compound, space group, functional, strongest infrared line [cm-1], strongest infrared line's intensity [km/mol], total infrared intensity [km/mol], highest polar longitudinal frequency [cm-1]
LaTaON2, "P2_1/c, no. 14", r2SCAN, 77, 2378, 14214, 940
BaZnTe2O7, "Ama2, no. 40", r2SCAN, 300, 1108, 7362, 797
AgSbSe2F6, "C2/c, no. 15", r2SCAN, 621, 214, 1700, 675
WOBr4, "I4, no. 79", r²SCAN+rVV10 and r²SCAN, 734, 2790, 3671, 841
RbPdF3, Pm-3m, r²SCAN and HSE06, 431, 950, 1176, 504
TbH2Br, "R-3m, no. 166", r²SCAN+rVV10 and r²SCAN, 671, 4661, 7621, 1341
MgZnO2, "P3m1, no. 156", r2SCAN, 405, 742, 2015, 666
LaYV2O8, "I-4m2, no. 119", r2SCAN, 778, 5602, 11925, 953
CrGeON, "Pmc2_1, no. 26", r²SCAN and HSE06, 682, 718, 2824, 918
suolunite (Ca2Si2O5(OH)2·H2O), "Fdd2, no. 43", r2SCAN, 2798, 2464, 16840, 3276
Ca2MoO5, "C2, no. 5", r2SCAN, 623, 1828, 7278, 869
LiBeN, "P2_1/c, no. 14", r2SCAN, 921, 932, 2540, 1148